Computed values

At the LDA level, WNb<sub>6</sub> (Fmmm, No. 69) (+2.4% strain applied along the [100] axis) shows a density of states within about 0.2 eV of the Fermi level of 1.158 states/eV per atom.

Experiment gives unstrained CoNi (Fm-3m) an ordered moment of 1.8 μB (for Co, neutron diffraction). At the WC level, CoNi (P4/mmm) (+1.5% biaxial strain in the (001) plane) shows a density of states within about 0.2 eV of the Fermi level of 1.172 states/eV per atom, a spin polarisation near the Fermi level of -72.11 % and a largest spin moment on one atom of 1.683 μB.